Computed values

1. B1 MgO with 2 substitutional Be on the Mg sublattice per 16-formula-unit supercell, (111)-oriented film epitaxially constrained to the VN lattice, one special quasirandom structure, space group P1: r2SCAN+rVV10 (remark: not checked against measurements) average length of the bonds to beryllium 1.640 Å, minimum Be bond distance d_min 1.599 Å, Be effective coordination number 3, maximum displacement d_max of Be from its ideal site 0.70 Å, average length of the bonds to magnesium 2.064 Å, minimum Mg bond distance d_min 1.978 Å
2. rock-salt AlN co-doped with 4.17 at.% Zn and 4.17 at.% Hf (cation basis), fully relaxed, single Al44Zn2Hf2N48 SQS: DFT-LDA (remark: not checked against measurements) a-axis lattice constant 4.054 Å
3. electron-impact ion-pair formation from gas-phase SiFClI2 giving SiFClI⁺ and I⁻: ωB97M-V//ωB97X-D3(BJ) (remark: not checked against measurements) thermochemical reaction threshold ΔE(0 K) 7.89 eV
4. clean InP(001)-2×4 with mixed dimers, neutral Bi atom on P's site, 2.77 nm² cell: r2SCAN+rVV10 Bader charge of the Bi atom (in the top atomic layer) -0.28 e, Bader charge of the Bi atom (in the third atomic layer) -0.48 e, Bader charge of the Bi atom (in the fifth atomic layer) -0.51 e, Bader charge of the Bi atom (in the seventh atomic layer) -0.53 e
5. rupture of the Si–O linkage of Si(OH)3-OSiH3 (a molecular model of SiO2) on attack by HF together with HCl in water, associative mechanism, not the lowest pathway located, 3 additional explicit waters, preformed etchant complex at 1 mol/L: LC-ωPBE-D3(BJ)/SMD//B3LYP-D4 (remark: this method missed its lab check) Gibbs energy of activation at 25 °C taken as the largest increase from the reactants or any preceding minimum 64.8 kJ/mol
6. gas-phase dissociative electron attachment e⁻ + ZrCpBr2 → ZrBr2⁻ + Cp: PBE0-D3(BJ)//ωB97X-D3(BJ) (remark: not checked against measurements; a ground state's spin is unsure) thermochemical reaction threshold ΔE(0 K) 3.39 eV
7. cubic ZrNi4Zn (F-43m), r2SCAN-relaxed structure: HSE06 hybrid DFT Sharvin conductance per unit area through the (001) plane 0.452 ×10¹⁵ S/m², Sharvin conductance per unit area through the (110) plane 0.460 ×10¹⁵ S/m², Sharvin conductance per unit area through the (111) plane 0.464 ×10¹⁵ S/m²
8. Si(111) covered with adsorbed chlorine, reaction AsH3(g) + Cl* → AsH2* + HCl(g) (exchange with a surface group; the two bonds swap partners) at a surface Si atom, in-plane supercell area of 1.15 nm²: transition-state theory on HSE06-D3(BJ)//r2SCAN+rVV10 (remark: not checked against measurements) common logarithm of the reaction rate in s⁻¹ per open site under 1 Torr of reactant gas at 400 °C -14.5, common logarithm of the reaction rate in s⁻¹ per open site under 1 Torr of reactant gas at 600 °C -10.6, common logarithm of the reaction rate in s⁻¹ per open site under 1 Torr of reactant gas at 800 °C -8.2, common logarithm of the reaction rate in s⁻¹ per open site under 1 Torr of reactant gas at 1000 °C -6.5, log10 of the rate constant (s⁻¹) for reaction from the adsorbed state at 400 °C -6.9
9. free pair of neutral calcium and tantalum atoms, screened-to-unscreened ratio of the internuclear potential, for the lowest state found: scalar-relativistic r2SCAN (remark: not checked against measurements) V(r)/[Z₁Z₂e²/(4πε₀r)] at a separation of 0.7 Å 0.0204, V(r)/[Z₁Z₂e²/(4πε₀r)] at a separation of 0.8 Å 0.0139, V(r)/[Z₁Z₂e²/(4πε₀r)] at a separation of 0.9 Å 0.00954
10. gaseous InMe(NH2)2, name: diamido(methyl)indium: ωB97X-D3(BJ) zero-point energy 2.322 eV
11. amorphous In-Ga oxide (In:Ga = 3:1), H atom (neighbours In at 1.87 Å (which has 5 O), In at 1.92 Å (5 O); nearest O at 2.31 and 2.58 Å) at an O vacancy holding one H (charge 0; as H on metal; the missing O was bonded to 4 In; nearest metals In at 1.9 Å, In at 2.0 Å, In at 2.4 Å, In at 3.8 Å and In at 3.8 Å): LAK on r2SCAN geometries (remark: not checked against measurements; a learned potential made the glass; it may ionize in a larger cell; this form is never the stable one in HSE06) ¹H Fermi contact hyperfine coupling 20.7 MHz, ¹H hyperfine interaction along the principal axis of weakest coupling 19.5 MHz, principal hyperfine parameter Aii of ¹H (second largest in magnitude) 19.9 MHz, ¹H HFCC (largest-magnitude principal component) 22.8 MHz
12. F_O in amorphous Ga-Zn oxide (Ga:Zn = 1:5), O site, original bond lengths 1.81 Å (Ga), 1.86 Å (Zn), 1.92 Å (Zn): r2SCAN meta-GGA (remark: a learned potential made the glass; not checked against measurements; one site in one model) energy of reaction of ½F2 with the oxygen vacancy of charge 0 to give a filled site of charge +1 (Fermi level at the bottom of the conduction band, negative if energetically favourable) -4.56 eV, energy of reaction of ½F2 with the oxygen vacancy of charge +2 to give a filled site of charge +1 (Fermi level at the bottom of the conduction band, negative if energetically favourable) -4.13 eV